Compound	Space group	Case	Theory	Remark	Result
δ-GeS2	I41/acd	S on Ge's site	HSE06 hybrid DFT	-	transition level above valence band (-1/-2) 2.43 eV; transition level below conduction band (-1/-2) 0.93 eV
tetragonal Hf$_{3}$O$_{8}$Si	I$\bar{4}$2m, no. 121	$\mathrm{Si_{i}}$	HSE06 hybrid DFT	further charges may be stable	transition level above valence band (-2/-3) 6.17 eV; transition level below conduction band (-2/-3) 0.15 eV
orthorhombic As$_{4}$Ba$_{2}$Sr	Fdd2, no. 43	$\mathrm{H_{i}}$	DD-RSH-CAM	-	transition level above valence band (+1/-1) 0.82 eV; transition level below conduction band (+1/-1) 0.43 eV
monoclinic AgHfKSeTe$_{2}$	P2$_{1}$/m, no. 11	$\mathrm{Al_{Hf}}$	r2SCAN+rVV10 with HSE06 band edges	-	transition level above valence band (0/-1) 0.03 eV; transition level below conduction band (0/-1) 0.59 eV